Within BEEF-vdW on rescaled rev-vdW-DF2 geometries, inward diffusion of P at the Ru(10-11) surface (1.5 P atoms/nm², from its most stable site on the surface to that 2.15 to 4.3 Å deep) (remark: not checked against measurements; the saddle leads to a state with a displaced host atom) is found to have an overall ΔE‡ (no ZPE correction) of 5.42 eV.
the gas-phase dissociation ScPhCl2 → ScCl2 + Ph was studied in r2SCAN-D4//ωB97X-D3(BJ) (remark: not checked against measurements), where its bond dissociation energy at 0 K equals 3.38 eV.
An In atom (bonded to 6 O at 2.09 to 2.37 Å) (the lower in coupling of 2 such) in glassy In2O3 (undefected host, quenched structure no. 7) was studied in r2SCAN with semicore states (remark: such values missed their lab check, which had only other elements; a learned potential made the glass), where its C_Q(¹¹⁵In) equals -266 MHz.
the decomposition of surface-bound CH3CH2OH to surface-bound CH2CH2OH and H on Mo(110) with 1.8 coadsorbed CH2CHCHCH2 per nm² (supercell area of 1.12 nm²) was studied in rev-vdW-DF2 (remark: the layer has a lower arrangement that the search missed), where its C-H separation at the saddle point for the dissociating bond equals 1.48 Å, its transition-state imaginary-mode wavenumber with immobile slab atoms, sign dropped equals 1139 cm⁻¹, its net QTAIM charge on the adsorbate in the transition state equals -0.44 e and its ZPE difference between transition state and initial state equals -0.18 eV.
An O atom (of a hydroxyl; neighbours Zn at 2.06 Å (which has 4 O), Zn at 2.08 Å (4 O), Zn at 2.08 Å (4 O); H at 0.968 Å; 0.97 Å from the defect) at interstitial H (charge -1; as a hydroxyl; nearest metals Zn at 2.4 Å, Zn at 2.6 Å, Zn at 2.6 Å, Zn at 2.6 Å and Zn at 2.7 Å) in amorphous Ga-Zn oxide (Ga:Zn = 1:2) was studied in HSE06 on r2SCAN geometries (remark: such values missed their lab check; a learned potential made the glass; metals trap two of the electrons, and in HSE06 such forms are almost never as stable as charge +1; includes a lasting rearrangement of the glass), where its ¹⁷O C_Q equals -6.79 MHz and its η_Q equals 0.52.
The etch step (*Ge)GeBr3 → *GeBr + GeBr2(g) (GeBr2 leaving; once the site has reacted with 2 HBr) on Ge(100)-2×1 with the dangling bond of every dimer atom saturated by one H (cell area 1.28 nm²) was studied in HSE06-D3(BJ)//r2SCAN+rVV10 (remark: r2SCAN+rVV10 missed its lab check on desorption; may include the relief of strain in an etched pit), where its ΔE_rxn (to separated products) equals 1.29 eV.
Within DFT-r2SCAN, K diffusion by exchange with a vacancy in NbB2 in P6/mmm (on the Nb sublattice, in a pair with one Nb vacancy) (remark: not checked against measurements; the ideal crystal is unstable in this method; activation energies built on it missed their lab check) is found to have an in-plane migration barrier, (001) plane of 6.14 eV, an upper bound on the barrier to 3D long-range migration, E_m of 8.95 eV and an energy of the highest solute–vacancy exchange transition state above the lowest-energy solute–vacancy pair of 3.17 eV.
Within r2SCAN+rVV10 on rev-vdW-DF2 geometries, an ordered monolayer of the phosphonic acid C11H26NO3P (R-PO(OH)2 → RPO3H* + ½ H2, R = 11-aminoundecyl) on clean Rh(111) single-crystal surface (2-molecule cell, 4.6 molecules/nm²) (remark: this kind of calculation missed its lab check; such changes were mostly too negative) is found to have a coating-induced work function change of -1.56 eV.